DFT results

formula  space group  observed  theory  result
Os2TlLiO8  C2/m, No. 12  -  r2SCAN  electrons per atom (filled shells, Tl 6s) 1.9; band centre from the Fermi level (filled shells, Tl 6s) -4.26 eV; electrons per atom (filled shells, Tl 6p) 0.4; band centre from the Fermi level (filled shells, Tl 6p) -5.66 eV; electrons per atom (filled shells, Os 5d) 4.8; band centre from the Fermi level (filled shells, Os 5d) -7.38 eV
CuSeO3  P2_1/m, No. 11  -  r2SCAN + SOC  orbital moments (spins along [1 0 0.60], Cu) 0.025 μB; orbital moments (spins along b, Cu) 0.046 μB
PtPd6Hf  P4/mmm, No. 123  -  r2SCAN  nearest neighbours (Hf–Pd) 2.78 Å; nearest neighbours (Pd–Pd) 2.78 Å; nearest neighbours (Pd–Pt) 2.78 Å
BeLi2GeO4  I-4, No. 82  -  r2SCAN  mean Bader charge (Li) 0.89 e; mean Bader charge (Be) 1.76 e; mean Bader charge (Ge) 2.42 e; mean Bader charge (O) -1.49 e
Ti2MnCoIr2Ga2  P-4m2  -  r2SCAN  interband ε2 (0.5 eV) 34; interband ε2 (0.75 eV) 33; interband ε2 (1 eV) 23; interband ε2 (1.25 eV) 17; interband ε2 (1.5 eV) 19; interband ε2 (2 eV) 15
BiRhTh  F-43m, No. 216  -  r2SCAN+rVV10  distance to the next valence band 0.00 eV
URbCsSe3  C2/c, No. 15  -  r2SCAN+rVV10  sizes of spin moments (with spin-orbit coupling, U) 1.81 μB
HoFe2Si2  I4/mmm  -  r2SCAN  plasma frequency 3.98 eV; rms Fermi velocity 5.86 ×10⁵ m/s; resistivity times mean free path 20.9 ×10⁻¹⁶ Ω m²; lowest plasma frequency 3.45 eV; highest plasma frequency 4.87 eV; resistivity times mean free path along best axis 15.5 ×10⁻¹⁶ Ω m²
AlGaPt2Sr2  Ibam, No. 72  -  r2SCAN  unscreened plasma energy of free electrons 4.67 eV; least unscreened plasma energy over polarisations 2.13 eV; lowest plasmon 11.90 eV; plasmonic quality −ε1/ε2 at 633 nm 0.16; sunlight absorbed by an opaque piece 40 %; daylight through a 10 nm film 36 %
BaFeIrAs2  I-4m2  -  r2SCAN  magnetic moment 0.00 μB per atom
Ba2Te3O8  C2/c  -  r2SCAN+rVV10 shifted to the HSE06 gap  onset of direct absorption at 1 per μm 4.97 eV; calculated onset above band gap 0.03 eV; onset of direct absorption at 10 per μm 5.33 eV; direct absorption at 589 nm 0.00 per μm; efficiency of an ideal solar cell 0.5 μm thick by direct absorption 0.0 %
Sn2Sr6NSe  Fm-3m, No. 225  -  r2SCAN+rVV10  reflectance (450 nm) 35 %; reflectance (550 nm) 37 %; reflectance (633 nm) 32 %; reflectance (650 nm) 32 %
V4InC2S  P-6m2  -  r2SCAN  unscreened plasma energy of free electrons 3.69 eV; least unscreened plasma energy over polarisations 2.48 eV; lowest plasmon 18.38 eV; sunlight absorbed by an opaque piece 44 %; daylight through a 10 nm film 25 %; width of hyperbolic range 0.00 eV
Ga4Zn7Ag  P-3m1, No. 164  -  r2SCAN  width of hyperbolic range 0.00 eV; mean interband ε2 from 800 to 2500 nm 74
AgPt3Sr2Si4  P-4m2, No. 115  -  r2SCAN  resistivity times mean free path along worst axis 48.5 ×10⁻¹⁶ Ω m²
Al3PtNi2  P4/mmm, No. 123  -  r2SCAN  interband ε2 (3 eV) 11; interband ε2 (5 eV) 7.8
TlCaTmBr6  P-31c  -  r2SCAN+rVV10  hole mass (in the ab plane) 0.82 m_e; hole mass (along c) 0.76 m_e
GdWO4Cl  C2/m  -  r2SCAN  mean Bader basin volume (Gd) 14.5 Å³; mean Bader basin volume (W) 11.5 Å³; mean Bader basin volume (O) 16.5 Å³; mean Bader basin volume (Cl) 31.4 Å³
RuNbTi2  P4/mmm, No. 123  -  r2SCAN  wavelength (dip in reflectance) 580 nm; reflectance (dip in reflectance) 54 %
Al3Hf4Y2N3  C2/c, No. 15  -  r2SCAN  magnetisation 0.025 T; spin polarisation at Fermi level 26 %
MgCl2·10H2O  C2/m, No. 12  -  HSE06  calculated least direct gap 6.56 eV; calculated band gap with spin-orbit coupling 6.54 eV
MnPtSb  F-43m  saturation magnetisation = 0.691 T (bulk value, approximate)  r2SCAN + SOC  spin magnetisation 0.80 T
Cu3La8O16  P1, No. 1  -  r2SCAN  elastic constant (C24) 4.7 GPa; elastic constant (C25) 13.2 GPa; elastic constant (C26) -6.5 GPa; elastic constant (C34) -1.3 GPa; elastic constant (C35) -4.1 GPa; elastic constant (C36) 10.9 GPa
Bi3Ba5O  I4/mcm, No. 140  -  r2SCAN+rVV10  energy above hull 4 meV/atom; cohesive energy 3.99 eV/atom; density 6.40 g/cm³; formation energy with spin-orbit coupling -1.581 eV/atom